Calculated properties

With r²SCAN, we obtain for CaPdGa (Pnma) a total solar absorptance of a smooth, flat surface of 35 %, a localised surface plasmon Q factor (−ε_1/ε_2) for 633 nm light of 0.78, an optical reflectivity at a wavelength of 633 nm of 65 % and a daylight transmittance at a film thickness of 10 nm of 38 %.
Calculations on Zr5In2C3 (R-3m) with r²SCAN yield a total solar absorptance of a smooth, flat surface of 49 %, a localised surface plasmon Q factor (−ε_1/ε_2) for 532 nm light of 0.00, an optical reflectivity at a wavelength of 532 nm of 49 % and a daylight transmittance at a film thickness of 10 nm of 25 %.
Calculations on WTaSi₄ (P4/mmm, #123) with r²SCAN yield a total solar absorptance of a smooth, flat surface of 52 %, a localised surface plasmon Q factor (−ε_1/ε_2) for 633 nm light of 0.00, an optical reflectivity at a wavelength of 633 nm of 43 % and a daylight transmittance at a film thickness of 10 nm of 20 %.
Calculations on Ga₂In₂Ba (I4/mmm, #139) with r²SCAN yield a total solar absorptance of a smooth, flat surface of 38 %, a localised surface plasmon Q factor (−ε_1/ε_2) for 300 nm light of 0.83, an optical reflectivity at a wavelength of 300 nm of 63 %, a daylight transmittance at a film thickness of 10 nm of 15 % and a reflectance contrast between polarisations at 300 nm of 2 points.
With r²SCAN, we obtain for In₂RhBa (Cmcm, #63) a total solar absorptance of a smooth, flat surface of 43 %, a localised surface plasmon Q factor (−ε_1/ε_2) for 633 nm light of 0.22, an optical reflectivity at a wavelength of 633 nm of 53 %, a daylight transmittance at a film thickness of 10 nm of 36 %, a reflectance contrast between polarisations at 633 nm of 13 points and a mean imaginary relative permittivity ε″ due to interband transitions in the 800–2500 nm range of 30.8.
Calculations on BaPt2Bi2 (P21/m) with r2SCAN+rVV10 yield a total solar absorptance of a smooth, flat surface of 45 % and a spectrally averaged (400–700 nm) volume-normalised absorption of a small nanosphere in water of 19.7 μm² per μm³.
With r²SCAN, we obtain for In₃Li₂ (P4/mmm, #123) a total solar absorptance of a smooth, flat surface of 15 %, a localised surface plasmon Q factor (−ε_1/ε_2) for 532 nm light of 2.33, an optical reflectivity at a wavelength of 532 nm of 85 %, a daylight transmittance at a film thickness of 10 nm of 19 %, a reflectance contrast between polarisations at 532 nm of 1 points and an E_p,mid/E_p,max of the three principal plasma energies of 1.
With r²SCAN, we obtain for Co₃ZrB₂ (P6/mmm, #191) a total solar absorptance of a smooth, flat surface of 39 %, a localised surface plasmon Q factor (−ε_1/ε_2) for 633 nm light of 0.23, an optical reflectivity at a wavelength of 633 nm of 61 %, a reflectance contrast between polarisations at 633 nm of 6 points and an E_p,mid/E_p,max of the three principal plasma energies of 0.43.